First-principles data

GFN1-xTB (tight binding) run on Sn5Ge (No. 8), +3.6% biaxial strain in the (010) plane finished: average volume per atom = 32.8 Å³ per atom
DFT (PBEsol) run on CaCdSn2 (No. 38) finished: average volume per atom = 27.3 Å³ per atom
PET-OMAD-S (machine-learned potential) run on ordered Hf0.25Zr0.25Ti0.5Si (No. 6) finished: average volume per atom = 15.8 Å³ per atom
DFT (PBEsol) run on PtRhCo2 (No. 10) finished: average volume per atom = 13.0 Å³ per atom